the gas-phase dissociative ionization e⁻ + PCl2(OiPr) → PCl2 + OiPr⁺ (rearranged) + 2 e⁻ was studied in PBE0-D3(BJ)//ωB97X-D3(BJ) (remark: not checked against measurements), where its thermochemical threshold energy at 0 K equals 9.27 eV.
the gas-phase dissociative ionization e⁻ + As(iPr)Cl2 → AsCl2 + iPr⁺ + 2 e⁻ was studied in ωB97M-V//ωB97X-D3(BJ) (remark: not checked against measurements), where its thermochemical threshold energy at 0 K equals 9.74 eV.
Within ωB97M-V//ωB97X-D3(BJ), the gas-phase dissociative ionization e⁻ + Ir(MeCp)(CO)2 → Ir(MeCp)(CO)⁺ + CO + 2 e⁻ (remark: not checked against measurements; far from the other functionals) is found to have a thermochemical threshold energy at 0 K of 9.49 eV.
Within r2SCAN-D4//ωB97X-D3(BJ), the gas-phase dissociative ionization e⁻ + IrCp(C2H4)2 → Ir(C2H4)2 + Cp⁺ + 2 e⁻ (remark: not checked against measurements) is found to have a thermochemical threshold energy at 0 K of 11.77 eV.
Within PBE0-D3(BJ)//ωB97X-D3(BJ), the gas-phase dissociative ionization e⁻ + CF3CHFCHF2 → CF3CHF⁺ + CHF2 + 2 e⁻ (parent molecule: 1,1,1,2,3,3-hexafluoropropane) is found to have a thermochemical threshold energy at 0 K of 13.38 eV.
Within CCSD(T)//ωB97X-D3(BJ), the gas-phase dissociative ionization e⁻ + Se(NEtMe)(OH) → Se(NEtMe) + OH⁺ + 2 e⁻ (remark: not checked against measurements) is found to have a thermochemical threshold energy at 0 K of 15.56 eV.
Within r2SCAN-D4//ωB97X-D3(BJ), the gas-phase DEA reaction RuCl3Br + e⁻ → RuCl2Br + Cl⁻ (remark: not checked against measurements; a ground state's spin is unsure) is found to have a thermochemical threshold energy at 0 K of -0.96 eV.
Within ωB97M-V//ωB97X-D3(BJ), the gas-phase dissociative ionization e⁻ + InMe(dmae) → In(dmae) + CH3⁺ + 2 e⁻ (dmae: 2-dimethylaminoethoxo) (remark: not checked against measurements) is found to have a thermochemical threshold energy at 0 K of 10.54 eV.
the gas-phase dissociative electron attachment e⁻ + Htriaz → triaz⁻ + H (parent molecule: 1,3-diisopropyltriazene, triaz: the neutral radical of the 1,3-diisopropyltriazenido ligand) was studied in B2GP-PLYP-D3(BJ)//ωB97X-D3(BJ) (remark: not checked against measurements), where its thermochemical threshold energy at 0 K equals 1.94 eV.
the gas-phase dissociative electron attachment e⁻ + Al(vinyl)Cl → AlCl⁻ + C2H3 was studied in PBE0-D3(BJ)//ωB97X-D3(BJ) (remark: not checked against measurements), where its thermochemical threshold energy at 0 K equals 1.61 eV.
Within r2SCAN-D4//ωB97X-D3(BJ), the gas-phase ion-pair formation e⁻ + SiMe2I2 → SiMeI2⁺ + CH3⁻ + e⁻ (remark: not checked against measurements) is found to have a thermochemical threshold energy at 0 K of 10.60 eV.
Within ωB97M-V//ωB97X-D3(BJ), H atom elimination from CHF2I upon gas-phase electron capture to leave the CF2I⁻ anion (remark: not checked against measurements) is found to have a thermochemical threshold energy at 0 K of 1.62 eV.
Within ωB97M-V//ωB97X-D3(BJ), the gas-phase dissociative ionization e⁻ + NEt2 → CH3CH2NCH2 + CH3⁺ + 2 e⁻ (parent molecule: diethylaminyl radical) (remark: not checked against measurements) is found to have a thermochemical threshold energy at 0 K of 10.77 eV.
Within PBE0-D3(BJ)//ωB97X-D3(BJ), the gas-phase dissociative ionization e⁻ + GaF3(NHMe2) → GaF2(NHMe2) + F⁺ + 2 e⁻ (remark: not checked against measurements) is found to have a thermochemical threshold energy at 0 K of 22.95 eV.
Within r2SCAN-D4//ωB97X-D3(BJ), the gas-phase dissociative ionization e⁻ + PH2(iPr) → PH(iPr)⁺ (rearranged) + H + 2 e⁻ (remark: not checked against measurements) is found to have a thermochemical threshold energy at 0 K of 11.11 eV.
the gas-phase dissociative electron attachment e⁻ + MoCp2(OMe)2 → MoCp(OMe)2 + Cp⁻ was studied in PBE0-D3(BJ)//ωB97X-D3(BJ) (remark: not checked against measurements), where its thermochemical threshold energy at 0 K equals 0.53 eV.
Within PBE0-D3(BJ)//ωB97X-D3(BJ), the gas-phase DEA reaction GeF3(NH2) + e⁻ → GeF2(NH2) + F⁻ (remark: not checked against measurements) is found to have a thermochemical threshold energy at 0 K of 1.94 eV.
the reaction NbO2Cl(g) + e⁻ → NbOCl⁺(g) + O⁻(g) + e⁻ was studied in PBE0-D3(BJ)//ωB97X-D3(BJ) (remark: not checked against measurements), where its thermochemical threshold energy at 0 K equals 13.08 eV.
the gas-phase dissociative ionization e⁻ + SeMe(SiH3) → Se(SiH3)⁺ + CH3 + 2 e⁻ was studied in B2GP-PLYP-D3(BJ)//ωB97X-D3(BJ) (remark: not checked against measurements), where its thermochemical threshold energy at 0 K equals 11.62 eV.
dissociative electron ionisation of an isolated MoBr2(CO)4 molecule into MoBr(CO)4⁺, atomic bromine and 2 outgoing electrons was studied in PBE0-D3(BJ)//ωB97X-D3(BJ) (remark: not checked against measurements; a ground state's spin is unsure), where its thermochemical threshold energy at 0 K equals 10.51 eV.
the reaction NbOCl3(g) + e⁻ → NbOCl2⁺(g) + Cl⁻(g) + e⁻ was studied in PBE0-D3(BJ)//ωB97X-D3(BJ) (remark: not checked against measurements), where its thermochemical threshold energy at 0 K equals 9.58 eV.
Within r2SCAN-D4//ωB97X-D3(BJ), the gas-phase dissociative ionization e⁻ + MgMe2 → MgMe + CH3⁺ + 2 e⁻ (remark: not checked against measurements) is found to have a thermochemical threshold energy at 0 K of 12.60 eV.
Within ωB97M-V//ωB97X-D3(BJ), the gas-phase ion-pair formation e⁻ + MoCp(CO)2 → MoCp(CO)⁻ + CO⁺ + e⁻ (remark: not checked against measurements; a ground state's spin is unsure) is found to have a thermochemical threshold energy at 0 K of 15.39 eV.
the gas-phase dissociative ionization e⁻ + SiMe3(OEt) → SiMe2(OEt)⁺ + CH3 + 2 e⁻ was studied in CCSD(T)//ωB97X-D3(BJ) (remark: not checked against measurements), where its thermochemical threshold energy at 0 K equals 9.90 eV.
Within r2SCAN-D4//ωB97X-D3(BJ), the ionizing collision of an electron with a free SrBr2 molecule producing SrBr + Br⁺ + 2e (remark: not checked against measurements) is found to have a thermochemical threshold energy at 0 K of 16.18 eV.
I atom elimination from CdI2 upon gas-phase electron capture to leave the CdI⁻ anion was studied in B2GP-PLYP-D3(BJ)//ωB97X-D3(BJ) (remark: not checked against measurements), where its thermochemical threshold energy at 0 K equals 0.42 eV.
gas-phase dissociative attachment (e + C2F3Cl → CF2⁻ + CFCl) (parent molecule: chlorotrifluoroethylene) was studied in r2SCAN-D4//ωB97X-D3(BJ) (remark: not checked against measurements), where its thermochemical threshold energy at 0 K equals 3.30 eV.
the ionizing collision of an electron with a free WF3Cl2 molecule producing WF2Cl2 + F⁺ + 2e was studied in CCSD(T)//ωB97X-D3(BJ) (remark: not checked against measurements), where its thermochemical threshold energy at 0 K equals 22.12 eV.
the gas-phase dissociative ionization e⁻ + GaMe(vinyl) → Ga(vinyl)⁺ + CH3 + 2 e⁻ was studied in ωB97M-V//ωB97X-D3(BJ) (remark: not checked against measurements), where its thermochemical threshold energy at 0 K equals 9.24 eV.
Within r2SCAN-D4//ωB97X-D3(BJ), the gas-phase dissociative ionization e⁻ + SiCl3(OMe) → SiCl3 + OCH3⁺ (rearranged) + 2 e⁻ (remark: not checked against measurements) is found to have a thermochemical threshold energy at 0 K of 12.10 eV.
Within r2SCAN-D4//ωB97X-D3(BJ), the gas-phase dissociative electron attachment e⁻ + Al(C5Me5)Me2 → AlMe2 + C5Me5⁻ (remark: not checked against measurements) is found to have a thermochemical threshold energy at 0 K of 1.87 eV.
Within ωB97M-V//ωB97X-D3(BJ), gas-phase formation of the bare Al⁺ ion via e⁻ + Al(O2CH) → Al⁺ + O2CH + 2e⁻ (remark: not checked against measurements) is found to have a thermochemical threshold energy at 0 K of 11.18 eV.